Calculated properties

Compound & Symmetry & System & Theory & Remark & Result \\
\hline
isolated Ni adatom on clean β-Mo$_{2}$N(001) & - & - & rev-vdW-DF2 & - & d$_{TS}$(ad–N), shortest, lowest-barrier hop 1.82 Å; Δz from the clean surface's topmost atom, at the saddle point of the hop with the lowest activation energy 1.50 Å; Bader partial charge at the lowest-barrier hop's transition state -0.03 e; adatom local spin magnetic moment, magnitude, by Hirshfeld analysis at the saddle of the minimum-barrier hop 0.00 Bohr magnetons \\
MFM capacitor at V = 0 (film: Pca21 Hf$_{0.5}$Zr$_{0.5}$O$_{2}$ (111), both electrodes: Ru (0001)) & - & 6 cation planes thick, ordered alloy, hcp Ru strained to fit the film, abrupt single-domain model, polarization counted from cubic fluorite, with Ge in place of all the outermost cations at its top interface, polarized toward the top interface & PBEsol on r2SCAN+rVV10 geometries & not checked against measurements; the film became distorted at an interface & electric field across the film thickness (negative when opposing the polarisation) 3.0 MV/cm \\
diamond-cubic Ge & Fd-3m & Hg on Ge's site, at the measured lattice, charge 0, spin 1, about C3v symmetry, nucleus: Ge with 4 Ge at 2.45 Å, 6.19 Å from the atom with the most spin, mean of 6 alike & r2SCAN on HSE06 geometries & the ground state is unsure; probably depends on the cell's size; sensitive to the k-mesh; the isotropic part lacks core polarization & isotropic ⁷³Ge hyperfine constant -2.48 MHz; ⁷³Ge anisotropic hf coupling A$_{aniso}$ (A∥ = A$_{iso}$ + 2A_aniso) -1.05 MHz \\
α-quartz SiO2 & P3221 & vacancy of O next to interstitial H, net spin 1 μB at charge 0 and 0 μB at charge -1, in a metastable form at charge 0 & r2SCAN + one-dimensional multiphonon theory with HSE06 coupling & one charge is never the lowest (negative U); one vibration describes it poorly; the carrier moves to other atoms on the way, and a lower barrier may exist; other routes probably dominate; such values missed their lab check badly, and real capture can be far faster & direct NMP hole capture cross section, 300 K, charge state -1 4e-21 cm² \\
ordered Hf$_{0.5}$Zr$_{0.5}$O$_{2}$ & Pc & Al atom occupying a Zr lattice site paired with a H interstitial, total magnetic moment 1 μB for q = -1 and 0 μB for q = -2, metastable configuration at q = -1 & DD-r2SCAN & one charge is never the lowest (negative U); the host also self-traps holes; such values missed their lab check & vertical emission energy for radiative hole capture at charge state -2 0.94 eV; vertical hole photoionization energy of the defect in charge state -1 5.36 eV \\
the reaction BH2OC(CH3)(CHC(CH3)(O))* → BHOC(CH3)(CHC(CH3)(O))* + H* on Rh(211) & - & - & rev-vdW-DF2 & this method missed its lab check; a lower, chelated state may have been missed & E$_{TS}$ − E$_{IS}$, with the adsorbed reactant as initial state 0.28 eV \\
elementary step MoCl$_{5}$* → MoCl$_{4}$* + Cl* on CH$_{3}$-covered Mo(321) with 7.2 preadsorbed CH$_{3}$ per nm² & - & 1.11 nm² surface supercell & r2SCAN+rVV10//rev-vdW-DF2 & the same calculation in rev-vdW-DF2 missed its lab check on clean surfaces' barriers; the layer rearranges into a higher form than its reference, and a lower one may exist; the search may have missed a lower arrangement of the layer; the clean surface's value is doubtful & coverage-induced shift of the transition-state energy from its clean-surface value, both relative to the gas phase 4.90 eV \\
thermal ALD of tungsten on W(110) with WCl$_{5}$ as the precursor, followed by HI and then H$_{2}$ & - & doses: 10 Pa for 2 s then 100 Pa for 10 s then 100 Pa for 10 s, with 5 s purges & a mean-field microkinetic model on r2SCAN+rVV10//rev-vdW-DF2 (worse than guessing on published processes) & this model missed its lab check; depends on steps whose barriers are unknown; no growth of W; that may be false, as this functional puts deposition too far uphill & net growth per cycle of tungsten at a deposition temperature of 200 °C 0.00 atoms/nm² \\
zinc-blende GaAs & F-43m & vanadium (V, which isn't a vacancy) on Ga's site, charge -1, spin 3/2, about C3v symmetry, nucleus: Ga with 4 As at 2.42 to 2.46 Å, 4.15 Å from the atom with the most spin, mean of 3 alike & DD-PBE0 on HSE06 geometries & the isotropic part lacks core polarization & A$_{iso}$(⁶⁹Ga) 90.6 MHz; ⁶⁹Ga anisotropic hyperfine parameter b (A∥ = a + 2b) 1.14 MHz \\
clean Si$_{0.5}$Ge$_{0.5}$(100)-p(2×2) with buckled dimers & - & surface Si atom (bonded to Si and 2 Ge, and to C of the adsorbate; 0.5 Å below the adsorbate-free surface's top heavy atom) beside intact adsorbed RuCp2, surface coverage 0.82 nm⁻² & r2SCAN on r2SCAN+rVV10 geometries & one random arrangement of the alloy; partly dissociated, with a bond stretched by over 18% & net Bader charge of the silicon atom in the ground state 0.76 e; q$_{Bader}$(Si) with the core hole (hole charge included) -0.38 e \\
anatase TiO$_{2}$ (I41/amd) doped with Zr on 1.56% of the Ti sites (4.6×10²⁰ cm⁻³) & - & neutral dopants on a regular lattice, r2SCAN cell of the dopant-free crystal, SOC off & r2SCAN & the same calculation in HSE06 missed its lab check & calculated change in the gap between the host-like VBM and CBM on doping 0.016 eV \\
C & Fd-3m & Ca on C's site, charge +2, 2 unpaired electrons, no free-carrier scattering, 1e20 defects/cm³, 300 K, relaxation-time approximation & HSE06 (partly with r2SCAN force constants) + T-matrix and Boltzmann transport & the same calculation in r2SCAN missed its lab check on dopants that give free carriers; leaves out scattering by the defect's spin or reorientation; may not be converged in the phonon mesh; rough, as its spin state depends on the k-points & frequency up to which the spectral thermal conductivity integrates to 50% of κ$_{lat}$ 9.9 THz; phonon MFP at 50% thermal conductivity accumulation 230 nm \\
Si-N bond scission by aqueous HF in Si(OH)$_{3}$-NHSiH$_{3}$ (a model cluster for Si3N4) & - & etchant 1 mol dm⁻³, 1 additional explicit solvent water, associative mechanism & DLPNO-CCSD(T)/CBS//B3LYP-D4 plus ωB97M-V/SMD solvation & this method missed its lab check; ωB97M-V's Si-N barriers are far below those from measured etch rates & Δ‡G at 25 °C (greatest increase from the reactants or any preceding local minimum) 70.2 kJ/mol; log10 of the Eyring rate constant per bond (s⁻¹) at 25 °C and 1 M etchant 0.5 \\
a-InGaZnO (In:Ga:Zn = 1:3:6) & - & O atom (bonded to 1 In, 2 Ga and 1 Zn; 3.32 Å from the defect) at an O vacancy (charge 0; the missing O was bonded to 2 Ga and 2 Zn; nearest metals Ga at 1.5 Å, Zn at 1.6 Å, Zn at 2.3 Å, Ga at 2.7 Å and Ga at 3.5 Å) & r2SCAN & such values missed their lab check; a learned potential made the glass & ¹⁷O QCC (C_Q) -1.36 MHz; asymmetry parameter η of the electric field gradient tensor 0.40 \\
added sulfur atom in amorphous W$_{2}$N & - & mean over sampled cells, zero-point vibrations neglected & r2SCAN & not checked against measurements; the glass itself settled at a saddle, which makes this unsure; a cell of the glass isn't fully settled; the settled glass's own saddles weren't calculated, which makes the barrier unsure; an unconverged hop may be higher; leaves out a cell with no converged saddle; for H in metallic glasses such barriers are mostly above the measured ones; a learned potential made the glass & overall activation barrier per atom for permeation from triplet S$_{2}$ in the gas phase 2.25 eV \\
H$_{2}$O$_{2}$-driven aqueous oxidation of the Si-C bond of the cluster Si(OH)$_{2}$F-CH$_{2}$SiH$_{3}$, modelling SiC or SiCO & - & stepwise oxidation mechanism, 3 additional explicit waters, etchant concentration 1 mol/L & LC-ωPBE-D3(BJ)/SMD//B3LYP-D4 & this method missed its lab check; in ωB97M-V/SMD it lies below a neighboring minimum, so is no barrier from that side & relative Gibbs energy of TS1 (Si-O bond forming and H transfer, 25 °C, separated reactants taken as zero) 58.2 kJ/mol \\